{"formula": "LaLu₅ScAlO₁₂", "sg": "Cm, #8", "xc": "DFT (r2SCAN)", "electron effective mass m* [mₑ]": 0.47}